r2SCAN gives monoclinic Au2Ga2Te3Se (space group C2) ((001)-plane biaxial strain: -1.2%) a longest Te–neighbour distance in the first coordination sphere of 2.729 Å and an ε_zz (z normal to the (001) plane) of 1.293 %.

HSE06+D3 gives alpha-arsenic telluride (space group C2/m) ((001)-plane biaxial strain: +1%) a longest Te–neighbour distance in the first coordination sphere of 3.275 Å and an ε_zz (z normal to the (001) plane) of -0.746 %.

r2SCAN predicts that monoclinic Cu2Al2SeSTe2 (space group C2) (uniaxial strain ε = -1.5% along [010]) has a longest Te–neighbour distance in the first coordination sphere of 2.596 Å and an average transverse strain of 0.544 %.

r²SCAN+D3(BJ) gives monoclinic Zn6Te5S (space group Cm) ((001)-plane biaxial strain: +2%) a longest Te–neighbour distance in the first coordination sphere of 2.823 Å and an ε_zz (z normal to the (001) plane) of -1.376 %.

r²SCAN+D3(BJ) gives monoclinic ordered HfS1.25Te0.75 (space group Pm) (uniaxial strain ε = +1.6% along [100]) a longest Te–neighbour distance in the first coordination sphere of 2.907 Å and an average transverse strain of -0.284 %.

r2SCAN gives triclinic CdAl2SeTe3 (space group P1) (uniaxial strain ε = +3% along [010]) a longest Te–neighbour distance in the first coordination sphere of 2.856 Å and an average transverse strain of -0.908 %.

HSE06 predicts that monoclinic Ca3Sn2PbTe6 (space group C2/m) ((001)-plane biaxial strain: -0.5%) has a longest Te–neighbour distance in the first coordination sphere of 3.246 Å and an ε_zz (z normal to the (001) plane) of 0.307 %.

r2SCAN gives orthorhombic iron ditelluride (at 4.5 gigapascals) a longest Te–neighbour distance in the first coordination sphere of 2.531 Å and a ΔV/V_0 of -4.092 %.

r2SCAN predicts that monoclinic Cu2HgGeS2Te2 (space group C2) ((010)-plane biaxial strain: -2%) has a longest Te–neighbour distance in the first coordination sphere of 2.794 Å and an ε_zz (z normal to the (010) plane) of 2.458 %.

HSE06 predicts that monoclinic CdZn3Se3Te (space group Cm) (uniaxial strain ε = -3% along [001]) has a longest Te–neighbour distance in the first coordination sphere of 2.733 Å and an average transverse strain of 0.894 %.

r2SCAN predicts that orthorhombic Rb2Li2TeSe (space group Imma) (uniaxial strain ε = +2% along [001]) has a longest Te–neighbour distance in the first coordination sphere of 2.900 Å and an average transverse strain of -0.481 %.

r2SCAN gives HgSc2Se2Te2 (space group C2) (+3% biaxial strain in the (001) plane) a longest Te–neighbour distance in the first coordination sphere of 2.830 Å and an ε_zz (z normal to the (001) plane) of -2.292 %.

r2SCAN gives triclinic BeAl2Te3Se (space group P1) a longest Te–neighbour distance in the first coordination sphere of 2.647 Å.

HSE06 gives triclinic In4S2Te3Se (space group P1) ((010)-plane biaxial strain: +1%) a longest Te–neighbour distance in the first coordination sphere of 2.852 Å and an ε_zz (z normal to the (010) plane) of -0.703 %.

r2SCAN predicts that monoclinic Sc4Se3STe2 (space group C2) ((010)-plane biaxial strain: +1%) has a longest Te–neighbour distance in the first coordination sphere of 2.937 Å and an ε_zz (z normal to the (010) plane) of -0.758 %.

PBEsol gives NdTeF (space group Cmme) a longest Te–neighbour distance in the first coordination sphere of 3.554 Å.